Computed values

When incoming B atom adsorbed on Rh(111) with 13.9 F per nm² already on the surface (supercell area of 1.01 nm²) is calculated with rev-vdW-DF2, the minimum adsorbate–surface B–Rh distance is 1.94 Å.